Computed values

According to PBEsol, wurtzite indium monoarsenide in P63mc, hexagonal (-1% biaxial strain in the (0001) plane) has a strain along the (0001) plane normal of 0.574 %.